We ran PW91 on the (010) face of demicheleite-(I) (bismuth sulfoiodide) (6.2 Å film) and found that its ionization energy is 5.6 eV. In the lab, BiSI (Pnma) shows an ionisation energy of 6.1 eV (approximate; BiOI contamination observed on sample surface).
We ran PBE on a (101̄0)-oriented film of ZnO (zinc oxide) (about 11 Å thick) and found that its ionization energy is 5.8 eV.
When Co₂Cu₃ (No. 71) is calculated with PBEsol, the formation energy is 0.1 eV per atom.
We ran PBE+D3 on BiSbTe₃ (No. 160) and found that its volume is 33 Å³ per atom.
When the (112̄0) face of CNNbZr (No. 160) (9.6 Å film) is calculated with PBEsol, the surface energy is 2.9 J/m².
When C₂K₂Pt (No. 164) is calculated with PBEsol, the theoretical widest gap near the Fermi level is 0.880 eV and the theoretical gap between filled and empty levels is 0.880 eV.
We ran PET-MAD-S 1.6 (machine-learned potential) on CdIn2S4 (Ama2) and found that its formation energy is -0.8 eV per atom.
When Al₃As₂InPSb (No. 25) is calculated with PBE, the longitudinal speed of sound in a polycrystal is 5.139 km/s, the transverse speed of sound in a polycrystal is 2.923 km/s and the elastic Debye temperature is 327.5 K.